According to r2SCAN+SOC, BaCuSn in C2/m has a V/N of 29.9 Å³ per atom.